Simulation summary

r²SCAN run on tetragonal ordered CaAg₂Ga₀.₅Al₁.₅ (P4̄m2) finished: average partial charge on calcium by Bader partitioning = 1.42 e, average partial charge on silver by Bader partitioning = -1.43 e, average partial charge on gallium by Bader partitioning = -0.10 e, average partial charge on aluminum by Bader partitioning = 0.99 e
r2SCAN+rVV10 run on AsP (P21/m) finished: average partial charge on arsenic by Bader partitioning = 0.08 e, average partial charge on phosphorus by Bader partitioning = -0.08 e